ωB97M-V//r2SCAN+rVV10 run on Al(CH3)3 on Si(110) with every top-layer Si atom capped by one H, coverage 0.80 per nm², intact (remark: not checked against measurements; counts from the monomer, though the vapour can be largely dimers) finished: adsorption energy, negative when adsorption is favourable = -0.50 eV
r2SCAN+rVV10 run on adsorbed GeH4 on amorphous InGaZnO4 at an OH coverage of 6.9 groups per nm², coverage 0.86 per nm², intact (remark: not checked against measurements; one small patch, and a learned potential made the glass; the surface is metastable, as it has a lower form) finished: adsorption energy, negative when adsorption is favourable = -0.37 eV
r2SCAN+rVV10 run on HCl adsorbed on Ge(100)-(2×1), with one SH and one H on each dimer, and every SH on the same side of the row, coverage 0.78 per nm², intact (remark: not checked against measurements) finished: adsorption energy, negative when adsorption is favourable = -0.34 eV
r2SCAN+rVV10 run on MoOCl4 adsorbed on the α-cristobalite SiO2 (101) surface with 2.4 OSiMe3 nm⁻² and 2.4 OH nm⁻², coverage 0.61 per nm², intact (remark: not checked against measurements; one of several forms of this termination) finished: adsorption energy, negative when adsorption is favourable = -0.56 eV
RPBE//rev-vdW-DF2 run on Al(CH3)Cl2 adsorbate on the Al/Ni-terminated NiAl(110) facet (remark: the same calculation in rev-vdW-DF2 missed its lab check) finished: surface binding energy of the adsorbate, Eb (negative if bound) = -0.63 eV, reaction energy to form it from solid aluminum and gaseous CH4, HCl and H2 = -2.05 eV
ωB97M-V//r2SCAN+rVV10 run on aniline adsorbed on a free monolayer of WS2, coverage 0.72 per nm², intact (remark: not checked against measurements) finished: adsorption energy, negative when adsorption is favourable = -0.74 eV
RPBE-D3//r2SCAN+rVV10 run on adsorbed GaCl3 on amorphous HfO2 at an OH coverage of 6.7 groups per nm², coverage 0.84 per nm², intact (remark: not checked against measurements; one small patch, and a learned potential made the glass; counts from the monomer, though the vapour can be largely dimers; a bond of the surface opens) finished: adsorption energy, negative when adsorption is favourable = -1.89 eV
rev-vdW-DF2 run on CH3CH(CH3)CH3 adsorbed on Ru(10-15) (remark: this method missed its lab check) finished: surface binding energy of the adsorbate, Eb (negative if bound) = -0.74 eV, formation energy w.r.t. CH4(g) + H2(g) = 1.16 eV
r2SCAN+rVV10 run on RuCp2 adsorbed on bare cubic TaN(100), distorted, coverage 0.65 per nm², intact (remark: this method missed its lab check; the thin slab distorts; the surface is metastable, as it has a lower form) finished: adsorption energy, negative when adsorption is favourable = -0.89 eV
HSE06-D3//r2SCAN+rVV10 run on AlCl3 over fluorinated rutile GeO2(110) bearing F at 5.6 nm⁻² in terminal and 5.6 nm⁻² in bridging sites, coverage 0.93 per nm², intact (remark: not checked against measurements; the gap nearly closes, so it's sensitive to the cell and method; depends on the slab's thickness; counts from the monomer, though the vapour can be largely dimers; at best metastable, as a reacted form is lower in r2SCAN+rVV10) finished: adsorption energy, negative when adsorption is favourable = -1.00 eV
ωB97M-V//r2SCAN+rVV10 run on NH2 adsorbed on hydroxylated α-Al2O3(0001) with 15.3 × 10¹⁴ bridging OH per cm², coverage 0.73 per nm², intact (remark: not checked against measurements) finished: adsorption energy, negative when adsorption is favourable = -0.39 eV
ωB97M-V//r2SCAN+rVV10 run on B2H6 at the OH-terminated 4H-SiC(0001) surface, one OH per topmost Si, coverage 1.02 per nm², intact (remark: not checked against measurements; an idealized termination) finished: adsorption energy, negative when adsorption is favourable = -0.28 eV
rev-vdW-DF2//r2SCAN+rVV10 run on EtSH adsorbed on bare Si0.5Ge0.5(100), with buckled dimers (p(2×2)), coverage 0.82 per nm², intact (remark: the same calculation in r2SCAN+rVV10 missed its lab check; one random arrangement of the alloy) finished: adsorption energy, negative when adsorption is favourable = -1.20 eV
rev-vdW-DF2 run on Cl* on Si-terminated NbSi2(10-12) with I preadsorbed at a coverage of 5.2 nm⁻², 1.53 nm² cell (remark: this method missed its lab check on clean surfaces) finished: surface binding energy of the adsorbate, Eb (negative if bound) = -3.57 eV, ΔE_ads relative to the clean surface (positive = weaker adsorption) = 0.16 eV
RPBE-D3//r2SCAN+rVV10 run on ClF3 on F- and NH-terminated β-Si3N4(0001) (6.0 and 6.0 per nm², respectively), coverage 0.67 per nm², intact (remark: not checked against measurements) finished: adsorption energy, negative when adsorption is favourable = -0.27 eV
rev-vdW-DF2 run on SnCl4 adsorbed on Ir(111), with a quarter layer of O in fcc hollows (2×2), coverage 0.98 per nm², intact (remark: not checked against measurements; at best metastable, as a reacted form is lower in r2SCAN+rVV10) finished: adsorption energy, negative when adsorption is favourable = -2.25 eV
rev-vdW-DF2 run on MoF4 adsorbed on Mo(110) already carrying 23.2 B adatoms per square nanometre, 1.12 nm² cell (remark: this method missed its lab check on clean surfaces; an adsorbed state may be short-lived; a ligand has nearly left the adsorbed molecule) finished: surface binding energy of the adsorbate, Eb (negative if bound) = -3.31 eV, ΔE_ads relative to the clean surface (positive = weaker adsorption) = 1.03 eV
rev-vdW-DF2 run on adsorbed H2S on bare Ag(111), coverage 0.87 per nm², intact (remark: the same calculation in r2SCAN+rVV10 missed its lab check) finished: adsorption energy, negative when adsorption is favourable = -0.34 eV
r2SCAN+rVV10 run on AlMe2Cl adsorbed on bare AlN(10-10), coverage 1.08 per nm², intact (remark: not checked against measurements; counts from the monomer, though the vapour can be largely dimers; at best metastable, as a reacted form is lower in r2SCAN+rVV10) finished: adsorption energy, negative when adsorption is favourable = -3.48 eV
r2SCAN+rVV10//rev-vdW-DF2 run on SiHF3 surface species on a CoSi2(111) slab with silicon termination (remark: the same calculation in rev-vdW-DF2 missed its lab check) finished: surface binding energy of the adsorbate, Eb (negative if bound) = -0.23 eV, formation energy relative to HF(g), SiH4(g) and H2(g) = -4.39 eV
rev-vdW-DF2 run on Al(NMe2)3 adsorbed on TiN(111), with a full layer of NH in the places of the next N, coverage 1.08 per nm², intact (remark: not checked against measurements; an idealized termination; counts from the monomer, though the vapour can be largely dimers) finished: adsorption energy, negative when adsorption is favourable = -0.96 eV
r2SCAN+rVV10 run on tBuOH adsorbed on bare Cu(111), coverage 1.14 per nm², intact (remark: this method missed its lab check) finished: adsorption energy, negative when adsorption is favourable = -0.74 eV
r2SCAN+rVV10 run on hexafluorobutadiene adsorbed on bare Rh(111), coverage 1.01 per nm², intact (remark: this method missed its lab check) finished: adsorption energy, negative when adsorption is favourable = -3.32 eV
RPBE-D3//r2SCAN+rVV10 run on N2H4 adsorbed on a free monolayer of WSe2, coverage 0.66 per nm², intact (remark: not checked against measurements) finished: adsorption energy, negative when adsorption is favourable = -0.28 eV